Calculated properties

compound & symmetry & system & functional & remark & result \\
\hline
GaHf2Mn3 & R-3m & - & HSEsol & - & density of states within about 0.4 eV of the Fermi energy 0.587 states/eV per atom \\
BiNa3O4 & I4/mmm & - & r²SCAN & - & volumetric mass density 5.564 g/cm^3; average nearest-neighbor distance ⟨dNN⟩ 2.185 angstrom; Na–neighbour distance averaged over the 6 closest atoms 2.410 angstrom \\
NbPd2 & Immm & In atom occupying a Pd lattice site, 1 in 18 & r²SCAN & - & substitution energy 0.38 eV \\
IrSi3Tb & I4mm & Al atom occupying a Si lattice site (5-fold site), 1 in 15 & r²SCAN & - & density of states within about 0.4 eV of the Fermi energy 0.566 states/eV per atom; spin polarization near EF -53.29 %; total spin moment per cell 29.52 Bohr magnetons; maximum local spin moment 5.951 Bohr magnetons \\
ZrP2O6F2 & P-3m1 & sheet, 1 layer & DFT-LDA & - & calculated VBM–CBM gap 4.26 eV \\
Sn2V & P6222 & (0001)-oriented surface, 9.7 Å film & GGA-PBEsol & doubtful & density of states within about 0.2 eV of the Fermi energy 0.950 states/eV per atom; spin polarization near EF 13.60 %; maximum local spin moment 2.196 Bohr magnetons \\
Mo4NbTi & Cmmm & (100)-oriented surface, 8.9 Å film & SG4 & - & work function 4.38 eV \\
BrCa2ClFe2O4 & Cm & - & GGA-PBEsol & - & density of states within about 0.4 eV of the Fermi energy 0.409 states/eV per atom; spin polarization near EF -46.25 %; maximum local spin moment 3.279 Bohr magnetons; mixing energy relative to CaFeO2Cl and CaFeO2Br in the C2/m structure 3.781 meV atom⁻¹ \\